DFT results

With DFT (r2SCAN), we obtain for Na3YBi2 (P-3m1) a formation energy of -0.64 eV per atom. With r2SCAN+rVV10, we obtain for montroydite (HgO) a magnetic moment of 0.00 μB per atom. Calculations on orthorhombic Ba₃SSn (Pnma, no. 62) with r2SCAN+rVV10 yield a density of 4.84 g/cm³ and a cohesive energy of 4.00 eV/atom. Calculations on triclinic C₄Ca₃N₄Ru (P1̄, no. 2) with DFT (LDA) yield a magnetic moment of 0.00 μB per atom. Calculations on CsHBrCl (Ima2) with hybrid DFT (HSE06) yield a calculated band gap of 5.86 eV. With hybrid DFT (HSE06), we obtain for hexagonal LaLi₃O₃ (P6₃/mmc, no. 194) a formation energy of -2.23 eV per atom. With PET-MAD, harmonic (on a structure that the potential relaxed and DFT didn't), we obtain for CaTa2H6 (I4/mmm) (element: H) a lowest optical phonon at Γ (negative if imaginary) by a learned potential of 137 cm⁻¹, a highest phonon at Γ without the LO shift by a learned potential of 1413 cm⁻¹, a lowest phonon among the waves that double the cell (negative if imaginary) by a learned potential of 54 cm⁻¹, a most imaginary phonon (negative, or 0 if there is none) by a learned potential of 0 cm⁻¹, a top of the phonon spectrum by a learned potential of 1416 cm⁻¹ and a mean phonon frequency by a learned potential of 876 cm⁻¹. With DFT (PBEsol), we obtain for hexagonal Bi₃Cs₂Pd₃ (P6̄m2, no. 187) a density of 7.50 g/cm³ and a states at Fermi level of 0.48 per eV per atom. With DFT (r2SCAN), we obtain for cubic NaPdSb (F4̄3m, no. 216) a volume of 22.0 Å³ per atom. With r2SCAN, of the electrons alone, at long wavelengths, we obtain for Rb2HgO2 (R-3m) a refractive index of 1.595 and a birefringence of 0.224. Calculations on Ra3Ba (Pm-3m) with DFT (PBE) yield a density of 4.87 g/cm³, a cohesive energy of 1.46 eV/atom and a states at Fermi level of 1.20 per eV per atom. With DFT (r2SCAN), we obtain for hexagonal Co₂Ir₃Th (P6/mmm, no. 191) a calculated band gap of 0.00 eV. With DFT (r2SCAN), we obtain for scheelite-type BiF₄Li a magnetic moment of 0.00 μB per atom. Calculations on hexagonal NPdTi₂ (P6₃/mmc, no. 194) with DFT (r2SCAN) yield a formation energy of -1.24 eV per atom. With r2SCAN+rVV10, we obtain for orthorhombic Bi₂O₂S (Cmce, no. 64) a lowest optical vibration at Γ of -4 cm⁻¹ and a highest vibration at Γ, with the longitudinal shift of 544 cm⁻¹. Calculations on tetragonal CuHfSi₂ (P4/nmm, no. 129) with r2SCAN+rVV10 yield a density of 8.28 g/cm³, an energy above competing phases of 7 meV/atom, a cohesive energy of 5.61 eV/atom and a states at Fermi level of 0.34 per eV per atom.